Calculated properties

Compound; Space group; Theory; Remark; Result
Pd5GaAs; P4/mmm, #123; DFT (r2SCAN); metallic, and in good metals electrons carry most of the heat; "Pugh's ratio B/G 2.58; speed of sound (longitudinal) 4.96 km/s; shear sound velocity 2.50 km/s; mean acoustic wave velocity 2.81 km/s; Debye temperature TD 336 K; κ_min 0.90 W m-1 K-1"
Y2Rh4SnGe3; P-4m2, #115; DFT (r2SCAN); -; "real part of the relative permittivity at 633 nm -4.2; optical dielectric constant (imaginary part, 633 nm) 17"
Rb2AcPuTe4; P2/m, #10; r2SCAN+rVV10; -; electron band mass 37.00 m_e
RaSr2In6O12; P-6, #174; r2SCAN shifted to the HSE06 gap; -; "direct absorption edge (α = 1 μm⁻¹) 3.69 eV; computed energy difference ΔE (absorption onset minus band gap) 0.34 eV; direct absorption edge (α = 10 μm⁻¹) 4.44 eV; direct optical absorption coefficient α at λ = 589 nm 0.00 per μm; limiting efficiency of a 0.5-micrometre-thick solar cell based on the direct absorption spectrum 0.8 %"
KSr2TaO5; Immm; hybrid DFT (HSE06); -; "computed direct gap Eg^dir 4.98 eV; computed band-gap energy (incl. SOC) 4.85 eV; computed direct band gap with SOC 4.91 eV"
MnPtSbO6; C2/c, #15; r2SCAN+U; -; V/N 11.1 Å^3/atom
LaNiSiH; P4/nmm, #129; DFT (r2SCAN); -; "Ni quadrupolar coupling constant CQ (absolute value) 1.81 MHz; position of the highest-frequency peak in the nickel NQR spectrum 0.906 MHz; Si-site Vzz 2.06 ×10²¹ V/m²; EFG asymmetry parameter η at the Si site 0.00; H-site Vzz -0.02 ×10²¹ V/m²"
NbFe4Ir; F-43m, #216; DFT (r2SCAN); -; "reflectance dip wavelength 400 nm; reflectance at the dip 50 %"